First-principles data

CoPt3Ni4 in Cm, Pb substituting for Pt (site 3 of 3), 1 in 12
functional: HSE06 hybrid DFT
density of states within about 0.4 eV of the Fermi energy: 0.296 states/eV per atom
spin polarisation in the vicinity of the Fermi level: -25.21 %
total spin magnetic moment of the cell: 27.14 Bohr magnetons
highest spin moment of any atom: 2.277 Bohr magnetons

tetragonal YC$_2$, lutetium at the yttrium position, substitution level 1/8
functional: DFT-LDA
density of states within about 0.4 eV of the Fermi energy: 0.264 states/eV per atom

PtSeTe in P$\bar{3}$m1, no. 164
functional: DFT-LDA
density of states within about 0.4 eV of the Fermi energy: 0.355 states/eV per atom

Al$_4$NiCo$_2$Ru in P4/mmm, no. 123
functional: HSE06 hybrid DFT
density of states within about 0.4 eV of the Fermi energy: 0.211 states/eV per atom

Fe$_2$Te in P$\bar{3}$m1, no. 164, indium at the iron position (10-fold site), substitution level 1/16
functional: HSE06+D3(BJ)
density of states within about 0.4 eV of the Fermi energy: 0.175 states/eV per atom
spin polarisation in the vicinity of the Fermi level: -45.62 %
total spin magnetic moment of the cell: 45.07 Bohr magnetons
highest spin moment of any atom: 3.110 Bohr magnetons

AlIrSc$_2$ in P4/mmm, no. 123
functional: vdW-DF2
density of states within about 0.4 eV of the Fermi energy: 0.501 states/eV per atom

TaMoS3Se in P-3m1, neutral Ta-on-Mo antisite, 36-atom cell
functional: optB88-vdW
density of states within about 0.4 eV of the Fermi energy: 0.426 states/eV per atom

Ti$_4$Zr$_3$HfN$_8$ in R3m, no. 160, vanadium at the titanium position (site 3 of 4), 8.33% V-doped
functional: HSE06 hybrid DFT
remark: doubtful: the cells may differ in a second way, such as a distortion that only some of them made, so their differences needn't come from the stated change
density of states within about 0.4 eV of the Fermi energy: 0.267 states/eV per atom

SnSc$_3$Zr$_3$Mg in Pm, no. 6
functional: AM05
density of states within about 0.4 eV of the Fermi energy: 1.274 states/eV per atom

Fe$_4$TiMg in F$\bar{4}$3m, no. 216, zirconium at the titanium position, substitution level 1/4
functional: r2SCAN meta-GGA
remark: doubtful
density of states within about 0.4 eV of the Fermi energy: 0.772 states/eV per atom
spin polarisation in the vicinity of the Fermi level: -51.29 %
total spin magnetic moment of the cell: 30.73 Bohr magnetons
highest spin moment of any atom: 2.532 Bohr magnetons

NbMoS2Se2 in Imm2
functional: vdW-DF
density of states within about 0.4 eV of the Fermi energy: 0.379 states/eV per atom

BaRh2B2 in I4/mmm, neutral B vacancy, 25-atom cell
functional: DFT (PBEsol)
density of states within about 0.4 eV of the Fermi energy: 0.383 states/eV per atom

YCo2Si2 in I4/mmm, neutral Y vacancy, 25-atom cell
functional: optB88-vdW
density of states within about 0.4 eV of the Fermi energy: 0.583 states/eV per atom

PdCd in P4/mmm
functional: HSE06 hybrid DFT
density of states within about 0.4 eV of the Fermi energy: 0.222 states/eV per atom

fluorite-type Al$_2$Pt in Fm$\bar{3}$m, no. 225, mercury at the aluminum position, substitution level 1/16
functional: HSE06 hybrid DFT
density of states within about 0.4 eV of the Fermi energy: 0.329 states/eV per atom

Au$_2$CaGe$_2$ in I4/mmm, no. 139
functional: DFT (PBEsol)
density of states within about 0.4 eV of the Fermi energy: 0.315 states/eV per atom